Q: What does r2SCAN+rVV10 give for the Cs(Ba) defect in NaBa3RuO6 (space group R-3c) (1 of 12 replaced) (remark: not the ground state)?
A: The energy of substitution is 4.22 eV.

Q: What does DFT-HSE06 give for the Ga(Al) defect (next to 6 Al and 8 Ru) in Ru3AuAl4 (space group Pmmm) (1 of 16 replaced)?
A: The energy of substitution is 0.84 eV.

Task: estimate the PET-OMat-S (machine-learned potential) result for the Sn(In) defect (next to 4 Sb) in In3NSb2 (space group I-4m2) (1 of 15 replaced).
Answer: energy of substitution 0.17 eV

Task: estimate the DFT-r2SCAN result for the Cr(Al) defect in τ-MnAl (space group P4/mmm) (1 of 16 replaced) (remark: doubtful).
Answer: energy of substitution 0.72 eV

Task: estimate the DFT (LDA) result for the Cd(Zn) defect in K2NaZnF6 (space group I4/m) (1 of 4 replaced) (remark: doubtful: it includes the strain energy of another functional's geometry).
Answer: energy of substitution 1.50 eV

Task: estimate the MACE-MPA-0+D3(BJ) (machine-learned potential) result for the Sb(S) defect in Zr5S2Se8 (space group P-1) (1 of 4 replaced).
Answer: energy of substitution 2.34 eV

Q: What does r2SCAN+D3(BJ)-ATM give for the Pd(Ag) defect (site 1 of 2) in Ag4Al5 (space group P-1) (1 of 16 replaced) (remark: doubtful: it includes the strain energy of another functional's geometry)?
A: The energy of substitution is -1.57 eV.

Task: estimate the r2SCAN+D4 result for the Cd(Cu) defect in Li5CuO4 (space group C2/m) (1 of 7 replaced).
Answer: energy of substitution 0.79 eV

Q: What does r2SCAN+SOC give for the Cu(In) defect in L12 Pt3In (space group Pm-3m) (1 of 8 replaced) (remark: doubtful: it includes the strain energy of another functional's geometry)?
A: The energy of substitution is 1.61 eV.

Task: estimate the r2SCAN+SOC result for the In(Mg) defect in MgLa2Ir3Ge4 (space group P-4m2) (1 of 4 replaced) (remark: doubtful: it includes the strain energy of another functional's geometry).
Answer: energy of substitution 0.46 eV

Q: What does OFR2 give for Pd substituting for Al (next to 8 Al and 4 Rh) in Rh2Al5 (space group P63/mmc) (1 in 20) (remark: doubtful: it includes the strain energy of another functional's geometry)?
A: The energy of substitution is 0.13 eV.

Task: estimate the DFT-PBEsol result for the Sc(Ga) defect (site 2 of 2) in SrGa4O7 (space group C2/c) (1 of 8 replaced).
Answer: energy of substitution -3.43 eV

Task: estimate the DFT-HSE06 result for Ga substituting for Pt in Sr2PtPd3 (space group R-3m) (1 in 4).
Answer: energy of substitution 0.00 eV

Q: What does PET-OMAD-S (machine-learned potential) give for the Ta(Nb) defect (site 3 of 4) in Nb4IrPd3Si4 (space group Pm) (1 of 8 replaced)?
A: The energy of substitution is 0.20 eV.

Q: What does PET-OMat-S (machine-learned potential) give for the W(Ag) defect in Ti2Ag (space group I4/mmm) (1 of 9 replaced)?
A: The energy of substitution is 1.32 eV.

Task: estimate the DFT (LDA) result for Zr substituting for Al in Co2AlSi2 (space group P-3m1) (1 in 9) (remark: doubtful: it includes the strain energy of another functional's geometry).
Answer: energy of substitution 1.03 eV

Q: What does DFT-HSE06 give for Hg substituting for In in Mg3La3AuIn2 (space group P31m) (1 in 12)?
A: The energy of substitution is 0.24 eV.

Task: estimate the DFT-r2SCAN result for Cd substituting for Ga in ScCu9Ga2 (space group C2/m) (1 in 6).
Answer: energy of substitution 0.01 eV

Q: What does SevenNet-l3i5 (machine-learned potential) give for the Ag(Cu) defect in Pt2CuAl (space group P4/mmm) (1 of 8 replaced)?
A: The energy of substitution is 0.86 eV.

Q: What does BEEF-vdW give for the Ir(Fe) defect in L10 NiFe (1 of 16 replaced) (remark: doubtful: it includes the strain energy of another functional's geometry)?
A: The energy of substitution is 0.08 eV.

Task: estimate the DFT-r2SCAN result for Mg substituting for In (site 1 of 2) in Au13In3 (space group P-6m2) (1 in 6) (remark: doubtful).
Answer: energy of substitution -1.08 eV

Task: estimate the DFT-r2SCAN result for the Ti(Sn) defect in BaLa2SnO6 (space group P2_1/c) (1 of 4 replaced).
Answer: energy of substitution -4.37 eV

Q: What does PET-OMat-S (machine-learned potential) give for the Se(P) defect in RbZnP (space group P-6m2) (1 of 12 replaced)?
A: The energy of substitution is -0.77 eV.

Q: What does DFT-PBEsol give for the Zn(Al) defect in AlB2 (space group P6/mmm) (1 of 8 replaced)?
A: The energy of substitution is 0.79 eV.